{"compound": "tetragonal Cu1 In1 Ni2", "space_group": "I4/mmm", "method": "r²SCAN", "unit-cell edge length a [Å]": 3.877, "lattice parameter c [Å]": 6.894, "density ρ [g/cm^3]": 9.479, "average nearest-neighbor distance [Å]": 2.594, "shortest interatomic contact [Å]": 2.594}
{"compound": "cubic Cd1 Dy1 Ni4", "space_group": "F-43m", "system": "Y_{Dy}, 1 in 4", "method": "GGA-PBEsol", "remark": "not the ground state", "unit-cell edge length a [Å]": 6.910, "mean dopant-site bond length (CN = 16) [Å]": 2.905, "change in average atomic volume [%]": 0.163}
{"compound": "Hf2PtAu", "space_group": "P21/m", "method": "HSE", "calculated electronic band gap [eV]": 0.00}
{"compound": "orthorhombic Al12 Ni1 Ru1", "space_group": "Amm2", "system": "Ru_{i}^0, 28-atom cell, from the pure elements", "method": "LAK", "remark": "doubtful: it includes the strain energy of another functional's geometry", "ΔEf [eV]": -0.38}
{"compound": "monoclinic Cd1 Cu2 In2 Se5(010)", "space_group": "Cm", "system": "6.2 Å film", "method": "HSE12", "calculated Eg^dir [eV]": 0.653}
{"compound": "CaRuBN", "space_group": "P4/nmm", "method": "r²SCAN", "electronic DOS in a window of about ±0.2 eV centered on the Fermi energy [states/eV per atom]": 0.487}
{"compound": "Rh4CuAl5", "space_group": "P4/mmm", "system": "(110) surface, 8.4 Å film", "method": "HSE", "electronic DOS in a window of about ±0.2 eV centered on the Fermi energy [states/eV per atom]": 0.323}
{"compound": "L12 Ni3Fe", "system": "Hf_{Fe}, 1 in 8", "method": "LDA", "electronic DOS in a window of about ±0.4 eV centered on the Fermi energy [states/eV per atom]": 0.988, "spin polarization around the Fermi energy [%]": -48.86, "total spin magnetic moment of the cell [Bohr magnetons]": 32.19, "largest local magnetic moment (spin contribution) [Bohr magnetons]": 2.813}
{"compound": "monoclinic Cu1 Mn1 Sr1 Te3(010)", "space_group": "P2_1/m", "system": "4.1 Å film", "method": "GGA-PBEsol", "work function Φ [eV]": 4.76}
{"compound": "orthorhombic Ag2 Si1 Te3", "space_group": "Cmc2_1", "method": "HSE", "formation energy per atom [eV per atom]": -0.17}
{"compound": "monoclinic Ge1 Mg4 N8 Si1 Ti2", "space_group": "Pm", "method": "r²SCAN", "me* [m₀]": 1.27}
{"compound": "rhombohedral F6 Sn1 Sr1", "space_group": "R-3", "system": "In_{Sn}, 1 in 4", "method": "r²SCAN", "unit-cell edge length a [Å]": 6.149, "lattice parameter c [Å]": 15.29, "mean dopant-site bond length (CN = 6) [Å]": 2.067, "change in average atomic volume [%]": 0.493}
{"compound": "Li2SiO3", "space_group": "Cmc21", "system": "(110) surface, 9.3 Å film", "method": "HSE06@PBE", "calculated Eg^dir [eV]": 5.885}
{"compound": "tetragonal ordered Sr3In0.5Al0.5", "space_group": "I4/mmm", "method": "PET-OMat-S (machine-learned potential)", "remark": "without LO-TO splitting", "highest phonon wavenumber at q = 0 (without LO–TO splitting) [cm^-1]": 137}
{"compound": "tetragonal Rh1 Ta4(110)", "space_group": "I4/m", "system": "10.1 Å film", "method": "MS1", "remark": "doubtful: it includes the strain energy of another functional's geometry", "γ_surf [J m-2]": 3.52}
{"compound": "hexagonal BaSi2 (barium disilicide)", "space_group": "P6/mmm", "system": "K_{Ba}, 1 in 12", "method": "HSE", "electronic DOS in a window of about ±0.4 eV centered on the Fermi energy [states/eV per atom]": 0.451}